Calculated properties

According to r2SCAN+U, BiMnVO5 (P-1) has a formation energy of -2.08 eV atom⁻¹.
According to DFT-r2SCAN, Sr<sub>3</sub>YRhO<sub>6</sub> (R-3c) has a formation energy of -2.82 eV atom⁻¹.
According to DFT-r2SCAN, a random alloy of GaN0.978Sb0.022 (F-43m) has a formation energy of -0.58 eV atom⁻¹.
According to DFT-r2SCAN, Pr<sub>2</sub>(HPO<sub>3</sub>)<sub>3</sub>·H<sub>2</sub>O (P2<sub>1</sub>/c) has a formation energy of -2.25 eV atom⁻¹.